Task: estimate the r2SCAN meta-GGA result for the Wᵢ defect in ferroelectric orthorhombic hafnium dioxide.
Answer: nearest-neighbour distance dNN of W (neighbour: O), charge +6 1.84 Å, nearest-neighbour distance dNN of W (neighbour: O), charge +5 1.86 Å, nearest-neighbour distance dNN of W (neighbour: O), charge +4 1.93 Å, nearest-neighbour distance dNN of W (neighbour: O), charge +3 2.02 Å, nearest-neighbour distance dNN of W (neighbour: O), charge +2 2.04 Å and nearest-neighbour distance dNN of W (neighbour: O), charge +1 2.08 Å

Q: What does HSE06 on r2SCAN+rVV10 geometries give for a bilayer of WSSe (S-W-Se from the bottom) on WSSe (Se-W-S from the bottom) in AbA BaB stacking (stacking listed bottom to top, anions in uppercase) (remark: not checked against measurements)?
A: The calculated energy band gap is 1.71 eV.

Task: estimate the HSE06 hybrid DFT result for the tetragonal polymorph of ZrO₂ (P42/nmc) with 3.12% of its cation sites taken by Ca and 6.25% by Ta (relaxed lattice parameters and positions (zero stress), one Zr₂₉Ta₂CaO₆₄ SQS, no configurational averaging) (remark: the same calculation in r2SCAN+rVV10 missed its lab check).
Answer: orientationally averaged static dielectric constant, clamped cell 46.1, lowest principal static dielectric constant at constant strain 19.9, intermediate principal component of the static permittivity tensor (clamped) 57.3 and maximum principal static dielectric constant, strain-clamped 61.1

Q: What does ωB97M-V/SMD//B3LYP-D4 give for the aqueous GeH(SiH₃)₂-SiH₃ + HF₂⁻ reaction (Ge–Si cleavage, SiGe cluster model) (adduct-free direct pathway, 1 M etchant, 3 added explicit waters) (remark: this method missed its lab check; the change with temperature is unreliable; ωB97M-V's barriers for Ge and SiGe are far above those from measured etch rates)?
A: The maximum Gibbs energy rise from the reactants or any minimum to a later transition state at 80 °C is 176.4 kJ mol⁻¹ and the log₁₀(k_TST/s⁻¹) per bond (80 °C, [etchant] = 1 M) is -13.2.

Task: estimate the HSE06 ΔSCF on r2SCAN+rVV10 geometries result for a surface Si atom (bonded to H and 2 Si, and to O of the adsorbate; level with the adsorbate-free surface's top heavy atom) beside reacted MoO2Cl2 (split into Cl2HMoO (with H from the slab, on Si) and O (on Si)) on Si(100)-(2×1), with one H on each dimer atom (coverage 0.85 per nm²) (remark: its lab check passed, but had no case like this; other products may be lower).
Answer: Si 2p3/2 binding energy (referenced to the vacuum level of the adsorbate-free surface, calibrated to one measured line) 104.97 eV and Si 2p3/2 chemical shift referenced to the substrate's own Si 2p3/2 line 1.06 eV

Task: estimate the r2SCAN meta-GGA result for Ca₂Ni₃Ge₂ in #51 (r²SCAN geometry, b < c < a setting).
Answer: vF (Fermi-surface average) 3.48 ×10⁵ m/s

Q: What does r2SCAN meta-GGA give for an O atom (bonded to 2 In and 1 Ga; 3.09 Å from the defect) at an O vacancy holding one H (charge +1; as H on metal; the missing O was bonded to 3 Ga; nearest metals Ga at 1.6 Å, Ga at 2.1 Å, Ga at 2.7 Å, Ga at 2.8 Å and In at 3.3 Å) in a-InGaZnO₄ (cooling rate 3 K/ps) (remark: not checked against measurements; a learned potential made the glass; includes a lasting rearrangement of the glass; without the cell's charged background, about 0.2 eV higher per unit of positive charge; with the core hole its sign may differ)?
A: The O 1s binding energy shift without final-state effects, relative to the O average in the defect-free film is -0.81 eV and the O 1s binding energy shift in the initial-state approximation, relative to the same atom without the defect is 0.05 eV.

Q: What does HSE06 hybrid DFT give for vacant O site near the boundary between non-crystalline Al₂O₃ and non-crystalline InGaZnO₄ (6.4 Å into the a-InGaZnO₄ from interface 1) (remark: one site in one model; one charge is only metastable; the glass itself may hold the carrier; the defect moves or rebonds away from this site; a lower structure may be missing; this method missed its lab check)?
A: The ε(+2/+1) − E_VBM, a-InGaZnO₄ is 3.53 eV and the ε(+2/0) − E_VBM, a-InGaZnO₄ is 2.97 eV.

Task: estimate the PBEsol ΔSCF on r2SCAN+rVV10 geometries result for a Ga atom (in CH3Ga; bonded to C, and to 4 Mo of the surface) of reacted GaMe3 (split into CH3Ga (on Mo) and 2 × CH3 (on Mo)) on bare Mo(110) (coverage 0.89 per nm²) (remark: not checked against measurements; other products may be lower).
Answer: core-level Ga 2p3/2 binding-energy shift (relative to Ga bonded to 3 C in gaseous GaMe3, after adding the adsorbate-free surface's work function) -2.48 eV

Task: estimate the r2SCAN+rVV10 on rescaled rev-vdW-DF2 geometries result for P in place of one Ta atom 0.8 Å below the Si-terminated TaSi2(10-12) surface (P relaxes off the site) (remark: the same calculation in rev-vdW-DF2 missed its lab check on pure metals).
Answer: ΔE for host + PH₃(g) → host with P in place of one Ta + 3/2 H₂(g) + Ta(s) 1.76 eV

Task: estimate the HISS result for the Si dangling bond with one Ge, one O and one Si neighbour near the interface of HfO₂/SiO₂ on (001)-oriented Si₀.₇₅Ge₀.₂₅ strained to Si (0.6 Å into the Si0.75Ge0.25 from interface 1, the upper (001) face of Si0.75Ge0.25 against SiO2, total charge 0, reaction: among the atoms of Si-Cl + H2O, a step that breaks Si-Cl and O-H and forms Si-O, Hf-Cl and O-H) (remark: one path at one site in one model; not checked against measurements).
Answer: reactant-state energy measured from the neutral passivated site and a gas-phase H₂O molecule at infinite separation 0.28 eV and FS energy vs. lone neutral passivated center and H₂O(g) -1.90 eV

Task: estimate the rev-vdW-DF2 result for one As atom filling a monovacancy 4.6 Å beneath the Nb(110) surface.
Answer: height of As relative to the top atomic plane of the clean surface -4.58 Å, As displacement from the ideal lattice site 0.01 Å, As–Nb nearest-neighbour distance 2.85 Å, AIM atomic charge q_As -1.06 e and maximum relaxation distance of any host atom 0.06 Å